crystal  symmetry  theory  remark  result
BaRu₂SiC  Cmcm  DFT (PBEsol)  -  shear modulus 38 GPa; Young's modulus 104 GPa
Y₁₀Pt₅Bi  P4/nbm  DFT (r2SCAN)  the magnetic order is undecided  net moment 0.06 μB per atom